## parallel bilayer of CdI2-type ZnCl2 on H-MoTe2 sliding from AbA BcA to AbA CaB stacking, site letters run upward, cations lowercase and anions uppercase, layers constrained to equal in-plane lattice constants
LDA results
remark: not checked against measurements; the LDA lacks long-range dispersion
interlayer binding energy (in AbA BcA stacking): 8.70 meV/Å²

## gaseous Mo(NtBu)F2, name: (tert-butylimido)difluoromolybdenum
ωB97M-V//ωB97X-D3(BJ) results
multiplicity of the electronic ground state: 3

## 4H-SiC (P63mc) with Sb on 0.781% of the Si sites (3.8×10²⁰ cm⁻³), periodic array of neutral dopants, site beside 4 C (hexagonal), at the undoped r2SCAN lattice, site symmetry 3m, no spin-orbit coupling
TASK on r²SCAN geometries results
remark: the same calculation in HSE06 missed its lab check; another form is close in energy, and other methods may prefer it
optical effective mass for E ∥ c (pure host, rigid bands, equal electron count): 0.404 m_0
rigid-band optical mass m*_opt perpendicular to c of the undoped crystal at matched electron density: 0.384 m_0

## gas-phase reaction InMe2(dmp) + HF → InMeF(dmp) + CH4, dmp: 3-dimethylaminopropyl
PBE0-D3(BJ) results
remark: not checked against measurements
ΔH(298 K) of reaction: -123.8 kJ mol⁻¹
ΔrS(298 K, 1 bar): -4 J/(mol K)

## CuAl in C2/m, Cu-rich by 0.2 at.%, β = 125°
r²SCAN + transition-state theory with r²SCAN vibrations results
remark: this method missed its lab check on diffusion in compounds; leaves out a mechanism that could be faster; a lower path may exist
Arrhenius activation energy of the b-axis net-transport diffusion coefficient (not the tracer one) of Al at 300 °C: 1.56 eV
log10 D_Al (cm²/s) at 100 °C, ∥ b, net transport, not tracer: -23.7
log10 D_Al (cm²/s) at 300 °C, ∥ b, net transport, not tracer: -16.4
log10 D_Al (cm²/s) at 400 °C, ∥ b, net transport, not tracer: -14.3
pre-exponential factor of the net-transport (non-tracer) diffusion coefficient of Al along the b axis: 0.002 cm²/s
activation volume for net-transport (non-tracer) diffusion of Al along the b axis: 0.76 atomic volumes

## bare Ru(0001) surface, reaction Hf(NMe2)4 → Hf(NMe2)3* + NMe2* (Hf(NMe2)4 = tetrakis(dimethylamido)hafnium) at a full inhibitor layer of 1,2,4-triazole (bound by triazole → C2H3N3*; 3.8 per nm²), lateral cell area: 1.57 nm²
r²SCAN+rVV10 results
remark: an unconfirmed saddle; the inhibitors move aside, over an unknown barrier
Bader charge of the reacting Ru atom at the transition state: 0.20 e
Bader charge of the reacting Hf atom at the transition state: 2.48 e
Bader charge of the reacting N atom at the transition state: -1.10 e

## amorphous Ta₂O₅ with 4.7 OH per 100 Å² of surface, reaction [C4H9S]* + Ru(EtCp)2 → EtCp* + [C4H9S]Ru(EtCp) (Ru(EtCp)2 = bis(ethylcyclopentadienyl)ruthenium) at a full inhibitor layer of butanethiol (bound by BuSH + OH* → C4H9S* + H2O; 3.1 per nm²), A = 1.27 nm², P = 10 Pa
transition-state theory on optB88-vdW//r²SCAN+rVV10 results
remark: not checked against measurements; from a constrained structure, not a true saddle; one patch of a glass that a learned potential made; the separated products may be too high; the slab has a lower form; with estimated vibrations
lg(r_net / s⁻¹) per site, competing pathways excluded, T = 150 °C: -25.1
lg(r_net / s⁻¹) per site, competing pathways excluded, T = 250 °C: -20.8
lg(r_net / s⁻¹) per site, competing pathways excluded, T = 350 °C: -17.8

## gas-phase dissociative ionization e⁻ + CF2CFCF2 → CF2=C=CF2⁺ + F + 2 e⁻, parent molecule: pentafluoroallyl radical
r²SCAN-D4//ωB97X-D3(BJ) results
remark: not checked against measurements
thermochemical threshold at 0 K: 12.66 eV

## monoclinic ZrO2 in P21/c, C on O's site next to a vacancy of O, charge +1, spin 1/2, on the O site with 4 Zr at a mean 2.21 Å and the O site with 3 Zr at a mean 2.09 Å, about C1 symmetry, nucleus: O with 3 Zr at 2.03 to 2.19 Å, 3.05 Å from the atom with the most spin
HSE06 results
remark: this charge is never the stable one
atomic p spin population ρp (PAW sphere): 0.019 electrons

## amorphous InGaZnO4 of low density (5.24 g/cm³), O atom (bonded to 1 Ga and 3 Zn; 2.78 Å from the defect) at an O vacancy (charge 0; the missing O was bonded to 1 Ga and 2 Zn; nearest metals Ga at 1.6 Å, Zn at 1.7 Å, Zn at 2.1 Å, Zn at 2.9 Å and Ga at 3.0 Å)
r2SCAN results
remark: not checked against measurements; a learned potential made the glass; includes a lasting rearrangement of the glass; with the core hole its sign may differ
ΔEB(O 1s, initial state) with respect to the pristine-film O average: 0.60 eV
O 1s binding energy shift without final-state effects, relative to the same atom in the absence of the defect: 0.27 eV

## Cu atom occupying an Ni site in amorphous Ni₆₀Nb₄₀, mean of the per-site values
PBEsol on r²SCAN geometries results
remark: the same calculation in r2SCAN missed its lab check; a learned potential made the glass; only 2 sites gave a value; sites were chosen for an easy hop of the host's atom
activation energy of the vacancy hop relative to that of Ni itself (difference in barriers minus vacancy binding): -0.15 eV

## interstitial O in amorphous In-Ga-O with an In/Ga atomic ratio of 1/5, O_a–O_b peroxo species when q = 0, r(O_a–Ga) = 1.88 Å, r(O_a–In) = 2.13 Å, r(O_b–Ga) = 1.96, 1.98 Å
HSE06 (relaxed in HSE06) results
remark: a learned potential made the glass; not checked against measurements, and a related check on crystals missed; one site in one model
(0/-) charge transition level below the CBM: 1.19 eV
(-/2-) charge transition level below the CBM: 1.45 eV
(0/2-) charge transition level above the VBM: 1.89 eV
(0/-) charge transition level above the VBM: 2.02 eV
(-/2-) charge transition level above the VBM: 1.76 eV